DFT results

[DFT-HSE06] monoclinic zinc tungstate, Ni-for-Zn substitution (NiZn), 1 out of 4: calculated widest gap in the density of states around E_F = 4.374 eV, calculated HOMO-LUMO gap = 4.374 eV, net magnetic moment of the simulation cell (spin only) = 2 μ_B, maximum site-projected spin moment = 1.762 μ_B